Computed values

GGA-PBE predicts that GaSc2N3 (gallium scandium nitride) (P-3m1) has a ΔHf of -1.2 eV per atom. r²SCAN predicts that LaTaO4 (P-4m2) (remark: doubtful: it includes the strain energy of another functional's geometry) has a ΔHf of -3.2 eV per atom. DFT-LDA gives W2SnS6 (tungsten tin sulfide) (P3m1) (remark: doubtful: it includes the strain energy of another functional's geometry) a ΔHf of -0.7 eV per atom. r²SCAN predicts that Mo3Pt (Pm-3m) has a ΔHf of -0.1 eV per atom. BLYP gives lanthanum scandate (I4/mcm) (remark: doubtful: it includes the strain energy of another functional's geometry) a ΔHf of -3.6 eV per atom. vdW-DF2 predicts that Ni6PbSb (P4/mmm) (remark: doubtful: it includes the strain energy of another functional's geometry) has a ΔHf of 0.3 eV per atom. GGA-PBE predicts that Ti6GaSb (titanium gallium antimonide) (P-6m2) has a ΔHf of -0.3 eV per atom. vdW-DF-cx gives ordered As2Se0.5S0.5 (Pc) a ΔHf of 0.0 eV per atom. GGA-PBE gives cubic GeTe (Fm-3m) a ΔHf of -0.1 eV per atom. Measurements on GeTe (R3m) find a formation enthalpy of -7.8 kcal/mol (298 K). PBE+D3(BJ) predicts that CuGaF2Cl2 (P4mm) has a ΔHf of -1.2 eV per atom. r²SCAN predicts that TiTa2CN2 (P-6m2) (remark: doubtful) has a ΔHf of -1.1 eV per atom. PW91 gives ordered Sc0.5Ga0.5N (P3m1) a ΔHf of -1.2 eV per atom. r²SCAN gives stishovite (silica) (P42/mnm) (remark: doubtful: it includes the strain energy of another functional's geometry) a ΔHf of -2.9 eV per atom. When it is measured, the formation enthalpy is -874.4 kJ/mol (stishovite, 298 K). GGA-PBEsol predicts that TaW2Si6 (tantalum tungsten silicide) (C2/m) has a ΔHf of -0.5 eV per atom. GGA-PBE gives intermetallic IrFe2Ni (P3m1) a ΔHf of 0.1 eV per atom. GGA-PBE gives a nanosheet of ordered Sn0.5Ge0.5Se2 a ΔHf of -0.2 eV per atom. GGA-PBEsol predicts that TiO2 (P3121) has a ΔHf of -3.0 eV per atom. In experiments on TiO2 (phase not stated), the formation enthalpy is -226 kcal/mol (298 K). SevenNet-0 (machine-learned potential) gives LaBiAl2O6 (P4/mmm) a ΔHf of -2.7 eV per atom. r²SCAN gives BSb (P4/nmm) (remark: doubtful: it includes the strain energy of another functional's geometry) a ΔHf of 0.9 eV per atom. PBE+D3(BJ) predicts that Sn4C3Ge (Amm2) has a ΔHf of 0.9 eV per atom. GGA-PBEsol gives PbTiS4 (lead titanium sulfide) (Cmmm) a ΔHf of -0.5 eV per atom. PET-OMAD-S (machine-learned potential) predicts that ordered In0.8Al0.2P0.4As0.6 (R3m) has a ΔHf of -0.2 eV per atom. PBE+D3(BJ) gives ordered WSe1.5Te0.5 (P21/m) a ΔHf of -0.4 eV per atom. PET-OMAD-S (machine-learned potential) gives Cs2TiBrI5 (I4mm) a ΔHf of -1.4 eV per atom. r²SCAN gives Mg2ZnO3 (magnesium zinc oxide) (P-6m2) a ΔHf of -2.5 eV per atom. PET-MAD-S 1.6 (machine-learned potential) predicts that ordered SnSe0.4Te0.6 (R-3m) has a ΔHf of -0.3 eV per atom. GGA-PBEsol gives intermetallic Sc2Ga (P63/mmc) a ΔHf of -0.5 eV per atom. PBE+D3(BJ) predicts that TaPt3S6Te2 (P-6m2) has a ΔHf of -0.2 eV per atom. SevenNet-l3i5 (machine-learned potential) gives CuAlSb4O12 (P2/m) a ΔHf of -1.4 eV per atom. DFT-LDA predicts that TiSiC2 (P3m1) (remark: doubtful: it includes the strain energy of another functional's geometry) has a ΔHf of -0.1 eV per atom. MACE-MPA-0 (machine-learned potential) predicts that ZnIn2SiO6 (P-6m2) has a ΔHf of -1.8 eV per atom. GGA-PBEsol gives LuZrNO2 (Pmma) a ΔHf of -2.4 eV per atom.